DFT results

compound  space group  method  result
Au<sub>2</sub>Ga<sub>2</sub>SrY  P-3m1, no. 164  r²SCAN  free-carrier plasma energy without interband screening 4.15 eV; minimum unscreened plasma energy over polarizations 3.31 eV; lowest volume plasmon energy E<sub>p</sub> 12.28 eV; LSPR quality factor −ε′/ε″ (λ = 633 nm) 0.35; solar absorptivity of the opaque material 47 %; light transmittance τ<sub>v</sub> of a 10 nm layer 35 %
Cl<sub>7</sub>Li<sub>3</sub>Mn<sub>2</sub>  Cmc2<sub>1</sub>, no. 36  r2SCAN+U  energy above the hull (EAH) 36 meV per atom; D<sub>calc</sub> 2.58 g/cm³
orthorhombic BMn<sub>2</sub>  Fddd, no. 70  r²SCAN  bulk elastic modulus 222 GPa
olivine-type LiMgO<sub>4</sub>P  -  r²SCAN  energy above the hull (EAH) 0.0 meV per atom; cohesive energy E<sub>c</sub> 5.35 eV atom⁻¹; D<sub>calc</sub> 3.01 g/cm³
Cu11Sb3  Amm2  r²SCAN  stiffness coefficient c<sub>44</sub> 27.8 GPa; stiffness coefficient c<sub>55</sub> 53.3 GPa; stiffness coefficient c<sub>66</sub> 53.4 GPa
CuRbScTe<sub>3</sub>  Cmcm, no. 63  HSE06  theoretical band-gap energy (incl. SOC) 0.00 eV
Ba<sub>2</sub>CrN<sub>3</sub>  Cmcm, no. 63  r²SCAN  volume 18.6 A^3/atom
AuBa<sub>4</sub>Sb<sub>2</sub>  R-3m, no. 166  r2SCAN+rVV10  per-atom electron population of the occupied Sb(5p) states 4.8; band center ε_5p − E<sub>F</sub> of occupied Sb states -2.24 eV
C<sub>6</sub>H<sub>10</sub>CdCl<sub>4</sub>N<sub>2</sub>  P2<sub>1</sub>/c, no. 14  r2SCAN+rVV10  shear modulus 8.2 GPa; elastic modulus (E) 22.1 GPa; ν 0.35; D<sub>calc</sub> 2.19 g/cm³; hydrostatic bulk modulus 24.4 GPa; universal anisotropy 0.75
LiBaAgAs2  I-4m2  r²SCAN  formation energy from the elements -0.83 eV atom⁻¹
CoSO4  Pmn21  r2SCAN+U shifted to the HSE06 gap  static index of refraction (electronic only) 1.74; electronic dielectric constant 3.02; refractive index at 589 nm 1.76; Δn (long-wavelength limit) 0.022; Δn at 589 nm 0.021; constringence 57
AlTaY  P4/nmm, no. 129  r²SCAN  Y 4d PDOS at E<sub>F</sub> (states/eV/Y atom) 0.54; Ta 5d PDOS at E<sub>F</sub> (states/eV/Ta atom) 0.62; Al 3p PDOS at E<sub>F</sub> (states/eV/Al atom) 0.22
Ce<sub>2</sub>S<sub>5</sub>Th  Pnma, no. 62  r²SCAN  NN Th–S separation 2.74 Å; NN Ce–S separation 2.89 Å
double perovskite La<sub>2</sub>LiNbO<sub>6</sub>  -  r²SCAN  La NQCC (absolute value) 57.0 MHz; highest La NQR frequency 12.1 MHz; EFG tensor eigenvalue V<sub>zz</sub> for Nb -1.57 ×10²¹ V/m²; Nb-site field-gradient asymmetry parameter 0.94; Nb NQCC (absolute value) 12.1 MHz; highest Nb NQR frequency 1.87 MHz
Al<sub>3</sub>FeSc<sub>3</sub>Si<sub>2</sub>  P-62m, no. 189  r²SCAN  NN Fe–Al separation 2.53 Å; NN Al–Si separation 2.58 Å; NN Sc–Fe separation 2.73 Å
Ru<sub>5</sub>Sc<sub>2</sub>Si<sub>3</sub>  P4/mbm, no. 127  r²SCAN  NN Ru–Si separation 2.34 Å; NN Sc–Si separation 2.71 Å